First-principles data

Within GGA-PBEsol, a (151) slab of tungsten beryllium boride W4BeB4 (space group Cmcm, #63) is found to have a work function of 4.87 eV.
HfP4Si2 (space group R-3m, #166) was studied in r²SCAN, where its formation energy equals -0.45 eV per atom.
AuBr28C15Hf30SnTe (space group Cm, #8) was studied in r²SCAN, where its net magnetic moment equals 0.01 μB per atom.
Within HSE, the terbium iridium selenide TbIrSe3 (space group Cmcm, #63) (remark: 4f levels left out) is found to have a calculated band gap of 0.73 eV.